DFT results

- interstitial oxygen close to the interface of SiO2 with the (11-20) face of 4H-SiC, 1.4 Å into the 4H-SiC from interface 1, bonded to 2 Si at charge +2, bonded to 3 Si at charge -2, Fermi level at the VBM of 4H-SiC, against O2 molecules: HISS (remark: one site in one model; includes a wider rearrangement of the stack; its rebonding leaves an atom further out short of a bond; the defect moves or rebonds away from this site; not checked against measurements) E_f (q = +2) -2.64 eV, E_f (q = +1) -2.55 eV
- a Si vacancy near the interface of HfO2/SiO2 on Si(001), 3.0 Å into the Si from interface 1, the upper (001) face of Si against SiO2, at a site bonded to 4 Si, Fermi level at the VBM of Si, against Si: HISS (remark: one site in one model; a nearby site is lower; a lower state of another sort isn't counted; not converged with the cell's size; not checked against measurements) E_f (q = +1) 4.35 eV
- SiCl2F adsorbed on Co/Si-terminated CoSi2(110): RPBE//rev-vdW-DF2 (remark: the same calculation in rev-vdW-DF2 missed its lab check) formation energy with HF(g), SiH4(g), HCl(g) and H2(g) as reference species -2.75 eV
- an O vacancy near the interface of amorphous La2O3 on amorphous SiO2, 2.2 Å into the amorphous La2O3 from interface 2, at a site bonded to 4 La, Fermi level at the VBM of amorphous La2O3, against O2 molecules: hybrid DFT (HSE06) (remark: one site in one model; not checked against measurements) E_f (q = 0) 6.32 eV
- OH on CH2CHCH2-precovered Ir(111) (2.9 CH2CHCH2/nm²), 1.03 nm² cell: r²SCAN+rVV10//rev-vdW-DF2 (remark: the same calculation in rev-vdW-DF2 missed its lab check on clean surfaces) ΔEf [H2O(g)/H2(g) reference] -0.03 eV, weakening of adsorption relative to the clean surface (positive if weaker) -0.12 eV
- near-interface N_O in an a-Al2O3/a-InGa3Zn2O8 stack, 5.2 Å into the amorphous Al2O3 from interface 1, at a site bonded to 4 Al, Fermi level at the VBM of amorphous InGa3Zn2O8, against N2 molecules and O2 molecules: DFT (r2SCAN) (remark: one site in one model; includes a wider rearrangement of the stack; not converged with the cell's size; not checked against measurements) E_f (q = +5) 2.53 eV, E_f (q = +4) 2.70 eV
- interstitial H near the Al2O3/In-terminated InAs(001) interface, 0.1 Å into the amorphous Al2O3 from interface 2, the lower cation-terminated (001) face of InAs against Al2O3, bonded to 1 O at charge +1, bonded to 1 O at charge -1, Fermi level at the VBM of InAs, against H2 molecules: DFT (r2SCAN) (remark: one site in one model; includes a wider rearrangement of the stack; the H stays a proton, with its electrons on the stack's own atoms; an unsure charge correction; not checked against measurements) E_f (q = -1) -0.20 eV
- CH3CH(CH3)NH adsorbed on Ni/Si-terminated NiSi(010) (axes b < a < c): r²SCAN+rVV10//rev-vdW-DF2 (remark: the same calculation in rev-vdW-DF2 missed its lab check) formation energy referenced to gas-phase CH4, NH3 and H2 0.79 eV